compound & space group & theory & result \\
\hline
IrRh$_7$ & Fm$\bar{3}$m, cubic & PET-MAD-S 1.6 (machine-learned potential) & Hill shear modulus 156.3 GPa; Young's modulus (Voigt–Reuss–Hill average) 388.7 GPa; elastic stiffness constant C$_{11}$ 411.4 GPa; elastic stiffness constant C$_{12}$ 172.6 GPa; elastic stiffness constant C$_{44}$ 187.2 GPa; Poisson's ratio (Voigt–Reuss–Hill average) 0.243 \\
Ti2BiAs & R-3m & PET-MAD-S 1.6 (machine-learned potential) & Hill shear modulus 44.46 GPa; Young's modulus (Voigt–Reuss–Hill average) 114.4 GPa; elastic stiffness constant C$_{11}$ 145.6 GPa; elastic stiffness constant C$_{12}$ 52.87 GPa; elastic stiffness constant C$_{13}$ 70.64 GPa; elastic stiffness constant C$_{33}$ 125.7 GPa \\
Co$_2$Pt$_2$Ni$_3$ & C2/m, monoclinic & PET-OMat-S (machine-learned potential) & Hill shear modulus 88.01 GPa; Young's modulus (Voigt–Reuss–Hill average) 226.0 GPa; Poisson's ratio (Voigt–Reuss–Hill average) 0.284; polycrystalline longitudinal elastic wave velocity v$_l$ 4.703 km s⁻¹; S-wave velocity of the polycrystalline material 2.583 km s⁻¹; θ$_D$ from elastic constants 371.3 K \\
RbVN$_2$ & Fd$\bar{3}$m, cubic & DFT (LDA) & Hill shear modulus 34.86 GPa; Young's modulus (Voigt–Reuss–Hill average) 95.11 GPa; elastic stiffness constant C$_{11}$ 146.2 GPa; elastic stiffness constant C$_{12}$ 102.2 GPa; elastic stiffness constant C$_{44}$ 47.45 GPa \\
Rb2HCl & P4/mmm & PET-OMAD-S (machine-learned potential) & Hill shear modulus 8.93 GPa; Young's modulus (Voigt–Reuss–Hill average) 22.14 GPa; elastic stiffness constant C$_{11}$ 25.31 GPa; elastic stiffness constant C$_{12}$ 12.63 GPa; elastic stiffness constant C$_{13}$ 4.03 GPa; elastic stiffness constant C$_{33}$ 35.64 GPa \\
NiPt$_6$In & P4/mmm, tetragonal & PET-OMat-S (machine-learned potential) & Hill shear modulus 53.56 GPa; Young's modulus (Voigt–Reuss–Hill average) 147.7 GPa; elastic stiffness constant C$_{11}$ 249.9 GPa; elastic stiffness constant C$_{12}$ 182.0 GPa; elastic stiffness constant C$_{13}$ 178.1 GPa; elastic stiffness constant C$_{33}$ 250.0 GPa \\
Zr4FeCu3 & P4/mmm & EAM (force field) & Hill shear modulus 44.27 GPa; Young's modulus (Voigt–Reuss–Hill average) 118.0 GPa; elastic stiffness constant C$_{11}$ 143.8 GPa; elastic stiffness constant C$_{12}$ 104.7 GPa; elastic stiffness constant C$_{13}$ 104.1 GPa; elastic stiffness constant C$_{33}$ 148.1 GPa \\
Sc$_2$SiO$_5$ & Pnma, orthorhombic & MACE-MPA-0 (machine-learned potential) & Hill shear modulus 55.43 GPa; Young's modulus (Voigt–Reuss–Hill average) 144.5 GPa; Poisson's ratio (Voigt–Reuss–Hill average) 0.304; polycrystalline longitudinal elastic wave velocity v$_l$ 7.921 km s⁻¹; S-wave velocity of the polycrystalline material 4.205 km s⁻¹; θ$_D$ from elastic constants 593.3 K \\
HfNiAgAl & F$\bar{4}$3m, cubic & SevenNet-0 (machine-learned potential) & Hill shear modulus 11.15 GPa; Young's modulus (Voigt–Reuss–Hill average) 32.53 GPa; elastic stiffness constant C$_{11}$ 131.7 GPa; elastic stiffness constant C$_{12}$ 128.8 GPa; elastic stiffness constant C$_{44}$ 30.59 GPa; Poisson's ratio (Voigt–Reuss–Hill average) 0.458 \\
Pd$_2$Pt$_3$Ni$_2$ & I4mm, tetragonal & PET-OMat-S (machine-learned potential) & Hill shear modulus 59.26 GPa; Young's modulus (Voigt–Reuss–Hill average) 162.2 GPa; elastic stiffness constant C$_{11}$ 311.7 GPa; elastic stiffness constant C$_{12}$ 140.0 GPa; elastic stiffness constant C$_{13}$ 180.0 GPa; elastic stiffness constant C$_{33}$ 230.4 GPa \\
WCu$_7$ & Fm$\bar{3}$m, cubic & GFN1-xTB (tight binding) & Hill shear modulus 23.47 GPa; Young's modulus (Voigt–Reuss–Hill average) 64.61 GPa; elastic stiffness constant C$_{11}$ 104.6 GPa; elastic stiffness constant C$_{12}$ 78.27 GPa; elastic stiffness constant C$_{44}$ 34.56 GPa; Poisson's ratio (Voigt–Reuss–Hill average) 0.376 \\
BaMnAlIn$_2$ & P4/mmm, tetragonal & PET-OMat-S (machine-learned potential) & Hill shear modulus 35.51 GPa; Young's modulus (Voigt–Reuss–Hill average) 85.56 GPa; elastic stiffness constant C$_{11}$ 146.1 GPa; elastic stiffness constant C$_{12}$ -3.46 GPa; elastic stiffness constant C$_{13}$ 2.66 GPa; elastic stiffness constant C$_{33}$ 138.6 GPa \\
Au$_2$MgSiSeTe$_3$ & P1, triclinic & PET-MAD-S 1.6 (machine-learned potential) & Hill shear modulus 7.46 GPa; Young's modulus (Voigt–Reuss–Hill average) 19.18 GPa; Poisson's ratio (Voigt–Reuss–Hill average) 0.286; polycrystalline longitudinal elastic wave velocity v$_l$ 1.999 km s⁻¹; S-wave velocity of the polycrystalline material 1.095 km s⁻¹; θ$_D$ from elastic constants 116.6 K \\
CaLu$_2$O$_4$ & Fd$\bar{3}$m, cubic & DFT-r2SCAN & Hill shear modulus 51.66 GPa; Young's modulus (Voigt–Reuss–Hill average) 136.9 GPa; elastic stiffness constant C$_{11}$ 176.0 GPa; elastic stiffness constant C$_{12}$ 107.3 GPa; elastic stiffness constant C$_{44}$ 67.97 GPa \\
Sr2MoCdO6 (strontium molybdenum cadmium oxide) & Fm-3m & SevenNet-l3i5 (machine-learned potential) & Hill shear modulus 14.61 GPa; Young's modulus (Voigt–Reuss–Hill average) 42.15 GPa; elastic stiffness constant C$_{11}$ 205.5 GPa; elastic stiffness constant C$_{12}$ 81.42 GPa; elastic stiffness constant C$_{44}$ 1.97 GPa; Poisson's ratio (Voigt–Reuss–Hill average) 0.443 \\
Cs$_4$RuO$_4$ & C2/m, monoclinic & MACE-MPA-0 (machine-learned potential) & Hill shear modulus 9.49 GPa; Young's modulus (Voigt–Reuss–Hill average) 25.11 GPa; Poisson's ratio (Voigt–Reuss–Hill average) 0.323; polycrystalline longitudinal elastic wave velocity v$_l$ 2.692 km s⁻¹; S-wave velocity of the polycrystalline material 1.377 km s⁻¹; θ$_D$ from elastic constants 155.7 K \\